baddeleyite (ZrO2), Ru substituting for Zr (Ru_{Zr}), net spin 1 μB at charge -3 and 0 μB at charge -4, in a metastable form at charge -3; HISS (remark: one charge is never the lowest (negative U); a lower electronic state was found; the carrier changes its orbital on the way; one vibration describes it poorly; the host also self-traps holes; such barriers missed their lab check, and real ones can be far lower); Marcus activation energy for hole capture by the defect in charge state -4: 1.87 eV
the reaction CH2CHCH2* → CH2CHCH* + H* on Ni(111); optB88-vdW//rev-vdW-DF2 (remark: not checked against measurements); surface reaction energy ΔE, each adsorbate in its own cell: 0.04 eV